Simulation summary

ωB97M-V/SMD//B3LYP-D4 predicts that the aqueous oxidation of the Si-Si bond of SiH2(OH)-SiH2PH2 (a cluster model of phosphorus-doped silicon) by H2O2 (extra explicit H2O: 3, etchant: 1 mol/L, reaction type: multistep oxidation) (remark: this method missed its lab check) has an electronic energy ΔE of the product complex referenced to the free reactants of -580.6 kJ mol⁻¹.
ωB97M-V/SMD//B3LYP-D4 predicts that the rupture of the Si–N bond of Si(OH)3-NHSiH3 (a molecular model of silicon nitride) by the HF2⁻ anion together with the NH4⁺ cation in water (associative route in 1 M pre-associated etchant with 3 extra explicit solvent waters) (remark: this method missed its lab check) has an electronic energy ΔE of the product complex referenced to the free reactants of -91.0 kJ mol⁻¹.
ωB97M-V/SMD//B3LYP-D4 predicts that the aqueous cleavage of the Si-Ge bond of SiH2(OH)-GeH3 (a cluster model of SiGe) by HF2⁻ (3 further explicit waters, etchant at 1 mol/L, associative path) (remark: this method missed its lab check) has an electronic energy ΔE of the product complex referenced to the free reactants of -154.1 kJ mol⁻¹.
ωB97M-V/SMD//B3LYP-D4 gives aqueous Si-N acid hydrolysis of Si(OH)3-NH2 (SiN cluster model) with H3O⁺ (1 M etchant, 6 more waters treated explicitly, associative channel) (remark: this method missed its lab check) an electronic energy ΔE of the product complex referenced to the free reactants of -154.9 kJ mol⁻¹.
ωB97M-V/SMD//B3LYP-D4 predicts that the aqueous cleavage of the Si-N bond of Si(SiH3)(NH2)2-NHSiH3 (a cluster model of silicon-rich nitride) by HF (1 M etchant, 3 more waters treated explicitly, associative channel) (remark: this method missed its lab check) has an electronic energy ΔE of the product complex referenced to the free reactants of -143.1 kJ mol⁻¹.
ωB97M-V/SMD//B3LYP-D4 predicts that the oxidation of the Ge–Si bond in the SiGe cluster model Ge(SiH3)F2-SiH3 by H2O2 in aqueous solution (extra explicit H2O: 3, etchant: 1 mol/L, reaction type: multistep oxidation) (remark: this method missed its lab check; a structure keeps a stray imaginary mode) has an electronic energy ΔE of the product complex referenced to the free reactants of -495.4 kJ mol⁻¹.
ωB97M-V/SMD//B3LYP-D4 predicts that Si-Si scission by H2O(l) (Si model cluster: Si(SiH3)2(OH)-SiH3) (+6 explicit H2O, pure H2O, associative) (remark: this method missed its lab check) has an electronic energy ΔE of the product complex referenced to the free reactants of -129.2 kJ mol⁻¹.
ωB97M-V/SMD//B3LYP-D4 gives the HF-promoted hydrolytic cleavage of the B–F bond in the [B(OH)3-F]⁻ anion in water (dissociative route in 1 M etchant with 3 extra explicit solvent waters) (remark: this method missed its lab check) an electronic energy ΔE of the product complex referenced to the free reactants of -35.6 kJ mol⁻¹.